Simulation summary

crystal & space group & system & theory & remark & computed largest eigenvalue gap in the neighborhood of the Fermi level [eV] & computed energy of the lowest unoccupied state relative to the highest occupied state [eV] \\
\hline
MgSe2 & R-3m & neutral Mg vacancy, 24-atom cell & DFT-HSE06 & doubtful: the cell's symmetry or starting geometry may have kept it from a lower structure & 0.657 & 0.000 \\